Computed values

| Formula | Space group | Case | Functional | Remark | Result |
|---|---|---|---|---|---|
| NbGe2 | Fddd | O interstitial defect | r²SCAN | in a cell of 18 atoms | interstitial oxygen binding energy 0.52 eV; partial atomic volume of a single added O atom 16.1 Å^3 |
| CdK2O2 | P21/c | interstitial O | r²SCAN | - | interstitial oxygen binding energy 1.23 eV; partial atomic volume of a single added O atom 7.7 Å^3; change in total magnetic moment of the cell on adding one O atom 0.00 Bohr magnetons |
| TaCu5Nd2Ba4O14 | P4/mbm | interstitial O | r²SCAN | 4f moments left out | interstitial oxygen binding energy 1.16 eV; partial atomic volume of a single added O atom -0.1 Å^3; change in total magnetic moment of the cell on adding one O atom 0.00 Bohr magnetons; magnitude of the relaxation volume of a single O interstitial 0.1 Å^3 |
| Hf5In3 | P63/mcm | interstitial O | r²SCAN | - | interstitial oxygen binding energy 5.44 eV; partial atomic volume of a single added O atom -4.7 Å^3; change in total magnetic moment of the cell on adding one O atom 0.00 Bohr magnetons |
| Hf5InSb3 | P63/mcm | interstitial O | r²SCAN | - | interstitial oxygen binding energy 4.09 eV; partial atomic volume of a single added O atom 23.1 Å^3; change in total magnetic moment of the cell on adding one O atom 0.00 Bohr magnetons |
| Co3CaAs8O16 | P2 | interstitial O | r2SCAN+U | - | interstitial oxygen binding energy 1.12 eV; partial atomic volume of a single added O atom 2.1 Å^3; change in total magnetic moment of the cell on adding one O atom 0.00 Bohr magnetons; magnitude of the relaxation volume of a single O interstitial 2.1 Å^3 |
| Zr3Si | P42/n | interstitial O | r²SCAN | - | interstitial oxygen binding energy 5.01 eV; partial atomic volume of a single added O atom 6.3 Å^3; change in total magnetic moment of the cell on adding one O atom 0.00 Bohr magnetons |
| CuNbSi | P-62m | O interstitial defect | r²SCAN | - | interstitial oxygen binding energy 1.17 eV; partial atomic volume of a single added O atom 11.0 Å^3; change in total magnetic moment of the cell on adding one O atom 0.00 Bohr magnetons |